Q: What does r2SCAN+U give for Y3NiO6 (space group P-1, #2)?
A: The largest atomic magnetic moment is 0.94 μB, the μ_0M_s is 0.00 T and the energy by which FM order is favored over the best competing order is -1 meV per magnetic atom.

Task: estimate the r2SCAN+rVV10 result for NiCoMoS4 (space group P-42m, #111).
Answer: largest atomic magnetic moment 1.77 μB, μ_0M_s 0.26 T, Fermi-level spin polarization magnitude 77 % and energy by which FM order is favored over the best competing order 27 meV per magnetic atom

Task: estimate the r2SCAN result for Gd2UHfO8 (space group R-3m) (remark: the magnetic order is undecided).
Answer: largest atomic magnetic moment 6.83 μB, μ_0M_s 0.00 T and energy by which FM order is favored over the best competing order -0.9 meV per magnetic atom

Task: estimate the r2SCAN+U result for Mn3F8 (space group P21/c, #14).
Answer: largest atomic magnetic moment 4.16 μB, μ_0M_s 1.03 T and energy by which FM order is favored over the best competing order 6 meV per magnetic atom

Task: estimate the r2SCAN+rVV10 result for Ti4CO2 (space group R3m).
Answer: largest atomic magnetic moment 0.70 μB, μ_0M_s 0.00 T, Fermi-level spin polarization magnitude 0.00 % and energy by which FM order is favored over the best competing order -34 meV per magnetic atom

Q: What does r2SCAN+U give for CuFeScO4 (space group P2/m)?
A: The largest atomic magnetic moment is 3.79 μB, the μ_0M_s is 0.00 T and the energy by which FM order is favored over the best competing order is -71 meV per magnetic atom.

Task: estimate the r2SCAN+U result for NiCr3O6 (space group Pc, #7).
Answer: largest atomic magnetic moment 2.34 μB and energy by which FM order is favored over the best competing order -12 meV per magnetic atom

Task: estimate the r2SCAN result for Cu3GaO3 (space group P1, #1).
Answer: largest atomic magnetic moment 0.60 μB, μ_0M_s 0.04 T, Fermi-level spin polarization magnitude 18 % and energy by which FM order is favored over the best competing order -27 meV per magnetic atom

Task: estimate the r2SCAN result for Mn5C2 (space group C2/c).
Answer: largest atomic magnetic moment 3.01 μB, μ_0M_s 0.20 T, Fermi-level spin polarization magnitude 13 % and energy by which FM order is favored over the best competing order -97 meV per magnetic atom

Q: What does r2SCAN give for TbFe4Ge2 (space group P42/mnm) (remark: 4f moments left out)?
A: The largest atomic magnetic moment is 2.69 μB, the μ_0M_s is 1.08 T, the Fermi-level spin polarization magnitude is 31 % and the energy by which FM order is favored over the best competing order is 40 meV per magnetic atom.

Task: estimate the r2SCAN+U result for Rb13Fe17O32 (space group R3, #146).
Answer: largest atomic magnetic moment 3.65 μB, μ_0M_s 0.03 T, Fermi-level spin polarization magnitude 87 % and energy by which FM order is favored over the best competing order -298 meV per magnetic atom

Q: What does r2SCAN+U give for MgCoB2O5 (space group P-1, #2)?
A: The largest atomic magnetic moment is 2.58 μB, the μ_0M_s is 0.00 T and the energy by which FM order is favored over the best competing order is -1.1 meV per magnetic atom.

Q: What does r2SCAN give for Ti2MnCo (space group Fm-3m, #225)?
A: The largest atomic magnetic moment is 0.81 μB, the μ_0M_s is 0.00 T, the Fermi-level spin polarization magnitude is 0.00 % and the energy by which FM order is favored over the best competing order is -21 meV per magnetic atom.

Task: estimate the r2SCAN+U result for MnFeO3 (space group Cc, #9).
Answer: largest atomic magnetic moment 3.87 μB, μ_0M_s 0.00 T and energy by which FM order is favored over the best competing order -133 meV per magnetic atom

Q: What does r2SCAN+rVV10 give for CoAgAs (space group P21/c, #14)?
A: The largest atomic magnetic moment is 0.36 μB, the μ_0M_s is 0.05 T and the Fermi-level spin polarization magnitude is 30 %.

Task: estimate the r2SCAN+U result for NaMoO2 (space group I41/amd, #141).
Answer: largest atomic magnetic moment 1.75 μB, μ_0M_s 0.00 T and energy by which FM order is favored over the best competing order -106 meV per magnetic atom